First-principles data

Ag2NiGaF7 (silver nickel gallium fluoride) in Imma; r2SCAN+U; incompressibility: 85 GPa
Y2Cu4GaSi3 (yttrium copper gallium silicide) in P-4m2; DFT-r2SCAN; real relative permittivity (n² − k²) at 633 nm: 3.4; dielectric loss factor ε″ at 633 nm wavelength: 16
La2NiRhO6 (lanthanum nickel rhodium oxide) in P2_1/c; r2SCAN+U; closest Rh–O contact distance: 1.98 Å; closest Ni–O contact distance: 2.04 Å; closest La–O contact distance: 2.40 Å
Ba4BiSbO in Cmcm; r2SCAN+rVV10; m_e*[100]: 0.18 m₀; electron effective mass along c: 0.18 m₀; electron effective mass along b: 0.85 m₀
Rh2PtZn in Cm; DFT-r2SCAN; mean interband ε″ (800–2500 nm): 67
PbVF6 (lead vanadium fluoride) in P-1; r2SCAN+U; total magnetic moment per atom: 0.12 μ_B/atom
LaMgAu2Zn in I-4m2; DFT-r2SCAN; shear elastic modulus: 21.3 GPa; E: 58.8 GPa; ν: 0.38; mass density: 9.50 g/cc; incompressibility K: 81.7 GPa; universal anisotropy: 0.81
BaCo2Sn4O11 in C2/c; r2SCAN+U; energy above hull (E_hull): 0.0 meV per atom; mass density: 6.62 g/cc; E_form (SOC): -1.964 eV/atom
Ni2Pt8Ge (nickel platinum germanide) in C2/m; DFT-HSE06; theoretical electronic band gap: 0.00 eV
Ti-Fe-Ir compound TiFeIr2 in P4/mmm; DFT-r2SCAN; formation enthalpy: -0.64 eV/atom
Sc-Rh-In compound Sc4Rh2In5 in P2/m; DFT-r2SCAN; ρλ along the worst axis: 29.5 ×10⁻¹⁶ Ω m²
Cs2Cu2NpSe4 (cesium copper neptunium selenide) in C2/m; DFT-HSE06; theoretical minimum vertical gap between the valence and conduction bands: 1.49 eV